r2SCAN meta-GGA run on epsilon-VO(PO4) in Cc finished: formation energy per atom = -2.43 eV atom⁻¹ [lab value: VO(PO4) (phase not stated): formation enthalpy -1658.5 kJ/mol, or -2.4556 eV/atom (298 K)]
HSE06 with spin–orbit coupling run on Ba₃ZnON₂ in P4/mmm, tetragonal, holes in the valence band finished: Seebeck coefficient at 900 K and a carrier concentration of 1e+18 cm⁻³ = 739 μV K⁻¹, Seebeck coefficient at 900 K and a carrier concentration of 1e+19 cm⁻³ = 568 μV K⁻¹, Seebeck coefficient at 900 K and a carrier concentration of 1e+20 cm⁻³ = 373 μV K⁻¹, Seebeck coefficient at 900 K and a carrier concentration of 1e+21 cm⁻³ = 191 μV K⁻¹
r2SCAN+rVV10 run on Sr3P2 in Ia-3 finished: specific heat at constant volume at 298 K = 0.365 J/(g K)
r2SCAN meta-GGA run on ferroelectric orthorhombic hafnia finished: refractive index for light polarized along the a axis = 2.149, n (E ∥ b) = 2.201, refractive index for polarisation parallel to the c-axis = 2.154 [lab value: HfO2 (phase not stated): refractive index 1.95 (infrared), refractive index 2.08 (at 480 nm)]
r2SCAN meta-GGA run on beryllium telluride in F4̄3m, cubic finished: average linear CTE at 100 K = 2.8 10⁻⁶/K, average linear CTE at 200 K = 6.4 10⁻⁶/K, average linear CTE at 300 K = 8.4 10⁻⁶/K, average linear CTE at 400 K = 9.3 10⁻⁶/K, average linear CTE at 500 K = 9.8 10⁻⁶/K, average linear CTE at 700 K = 10.3 10⁻⁶/K [lab value: linear thermal expansion coefficient 7.66 10⁻⁶/K (zinc blende, 300 K)]
HSE06 hybrid DFT run on Ag₂SnF₇ in C2/c, monoclinic finished: high-frequency dielectric constant = 5.39, refractive index (RI) = 2.32, double refraction = 1.711, optical reflectivity at photon energies below Eg = 0.158, electronic polarisability = 19.1 Å³ per formula unit
r2SCAN with spin–orbit coupling run on MgBeS2 in Cm, holes finished: largest ratio of power factor to scattering time at 300 K = 10 ×10¹⁰ W/(m K² s), largest ratio of power factor to scattering time at 600 K = 27 ×10¹⁰ W/(m K² s), largest ratio of power factor to scattering time at 900 K = 48 ×10¹⁰ W/(m K² s)
r2SCAN+rVV10 run on Th3P4-type Th₃Sb₄, for T = 600 K finished: κL = 1.6 W/(m·K), κ_lat without phonon-isotope scattering = 1.6 W/(m·K), lattice thermal conductivity κL for 100 nm grains = 1.3 W/(m·K), lattice contribution to the thermal diffusivity = 1.2 mm²/s, ρc_v = 1.38 MJ/(m³ K), heat-capacity-weighted anharmonic phonon linewidth as a percentage of frequency = 1.4
r2SCAN meta-GGA run on kagome FeSn in P6/mmm (remark: without LO-TO splitting) finished: maximum zone-center phonon frequency (no LO-TO splitting) = 264 cm-1
r2SCAN+rVV10 run on C₃H₅N₉ in P1̄, triclinic finished: 1D u_rms(C) at 0 K = 0.062 Å, 1D u_rms(H) at 0 K = 0.135 Å, 1D u_rms(N) at 0 K = 0.071 Å
HSE06 with spin–orbit coupling run on Ca2MgAs2 in Cmc21, electrons finished: Seebeck coefficient at 900 K and a carrier concentration of 1e+18 cm⁻³ = -554 μV K⁻¹, Seebeck coefficient at 900 K and a carrier concentration of 1e+19 cm⁻³ = -358 μV K⁻¹, Seebeck coefficient at 900 K and a carrier concentration of 1e+20 cm⁻³ = -179 μV K⁻¹, Seebeck coefficient at 900 K and a carrier concentration of 1e+21 cm⁻³ = -80 μV K⁻¹
r2SCAN meta-GGA run on gadolinium calcium oxyborate in Cm, monoclinic finished: formation energy per atom = -3.22 eV atom⁻¹
r2SCAN+U run on CrSnO₄ in C2/m, monoclinic, for T = 300 K finished: frequency at 50% cumulative lattice thermal conductivity for 100 nm grains = 143 cm-1, frequency at 90% cumulative lattice thermal conductivity for 100 nm grains = 316 cm-1
r2SCAN with spin–orbit coupling run on Sr₂Te₃O₈ in C2/c, monoclinic, CB electrons finished: Seebeck coefficient at 900 K and a carrier concentration of 1e+18 cm⁻³ = -739 μV K⁻¹, Seebeck coefficient at 900 K and a carrier concentration of 1e+19 cm⁻³ = -540 μV K⁻¹, Seebeck coefficient at 900 K and a carrier concentration of 1e+20 cm⁻³ = -342 μV K⁻¹, Seebeck coefficient at 900 K and a carrier concentration of 1e+21 cm⁻³ = -144 μV K⁻¹
r2SCAN meta-GGA run on 1:2 ordered perovskite barium zinc tantalate, for T = 300 K finished: κL along a = 5.0 W/(m·K), lattice contribution to the b-axis thermal conductivity = 5.0 W/(m·K), κ_lat (c axis) = 4.2 W/(m·K) [lab value: thermal conductivity 3.9 W/(m K) (complex perovskite, ceramic)]
r2SCAN+rVV10 run on C10H16CdN6NiO2 in C2/c finished: maximum phonon frequency = 3534 cm-1, average phonon wavenumber = 1111 cm-1, TD derived from the average phonon frequency = 2132 K, maximum phonon gap width Δω_max = 670 cm-1, vibrational energy at 0 K = 206.7 meV atom⁻¹, specific heat at constant volume at 298 K = 0.898 J/(g K)
r2SCAN with spin–orbit coupling run on Sb₂OTe₂ in C2/m, monoclinic (remark: The undoped crystal's own electrons and holes change the coefficient by 10 μV/K or more up to 10¹⁹ per cm³ at 300 K, up to 10²⁰ at 600 K and up to 10²⁰ at 900 K, and the second set's often at heavier doping and lower temperature too. Those values, of which some even have their sign reversed, hang on the gap, and on giving electrons and holes the same relaxation time. r2SCAN usually makes a gap too narrow. HSE06 gives these bands a gap of 0.35 eV) finished: S (undoped, highest-σ direction, 300 K) = -428 μV K⁻¹, S (undoped, highest-σ direction, 600 K) = -279 μV K⁻¹, S (undoped, highest-σ direction, 900 K) = -228 μV K⁻¹, S (undoped, second-best conducting axis, 300 K) = 391 μV K⁻¹, S (undoped, second-best conducting axis, 600 K) = 285 μV K⁻¹, S (undoped, second-best conducting axis, 900 K) = 251 μV K⁻¹
r2SCAN with spin–orbit coupling run on SrAg2Se2 in P-3m1 (remark: The undoped crystal's own electrons and holes change the coefficient by 10 μV/K or more up to 10¹⁸ per cm³ at 900 K, and the second set's often at heavier doping and lower temperature too. Those values hang on the gap, and on giving electrons and holes the same relaxation time. r2SCAN usually makes a gap too narrow. HSE06 gives these bands a gap of 1.39 eV) finished: thermopower S (undoped, T = 600 K) = -591 μV K⁻¹, thermopower S (undoped, T = 900 K) = -388 μV K⁻¹
r2SCAN meta-GGA run on Sr₂ZnS₃ in Pnma, orthorhombic finished: thermal-expansion term (dE_g/dT)_TE at 300 K = 0.05 meV/K, thermal-expansion term of the zero-point band-gap renormalisation = 7 meV, thermal expansion (TE) correction to the static-lattice bandgap at 300 K = 21 meV
r2SCAN+rVV10 run on MgCd₃Te₄ in Amm2, orthorhombic, for T = 300 K finished: κL along a = 4.2 W/(m·K), lattice contribution to the b-axis thermal conductivity = 3.8 W/(m·K), κ_lat (c axis) = 3.9 W/(m·K)
r2SCAN and r2SCAN+rVV10 run on BiIn2Se4 in P4/nnc finished: high-frequency dielectric constant = 7.87, ionic permittivity = 8.79, refractive index (RI) = 2.80, double refraction = 0.047, optical reflectivity at photon energies below Eg = 0.225, electronic polarisability = 34.7 Å³ per formula unit
r2SCAN+rVV10 run on Cd2ZnSe3 in Imm2, at 300 K finished: 3rd-order/2nd-order force ratio in percent for thermal displacements with classical statistics = 23, percentage contribution of four-phonon processes to the scattering of heat-carrying phonons = 24, coherence contribution to lattice thermal conductivity in percent = 2
HSE06 with spin–orbit coupling run on Bi₄SeS₅ in C2/m, monoclinic finished: undoped electrical conductivity over relaxation time at 300 K = 0.00096 ×10¹⁸ per Ω m s, undoped electrical conductivity over relaxation time at 600 K = 0.21 ×10¹⁸ per Ω m s, undoped electrical conductivity over relaxation time at 900 K = 1.6 ×10¹⁸ per Ω m s
r2SCAN with spin–orbit coupling run on K₂Li(NH₂)₃ in P4₂/m, tetragonal, holes in the valence band (remark: The holes are so heavy that they may hop rather than move in bands, which the calculation assumes) finished: Seebeck coefficient at 600 K and a carrier concentration of 1e+18 cm⁻³ = 823 μV K⁻¹, Seebeck coefficient at 600 K and a carrier concentration of 1e+19 cm⁻³ = 624 μV K⁻¹, Seebeck coefficient at 600 K and a carrier concentration of 1e+20 cm⁻³ = 426 μV K⁻¹, Seebeck coefficient at 600 K and a carrier concentration of 1e+21 cm⁻³ = 227 μV K⁻¹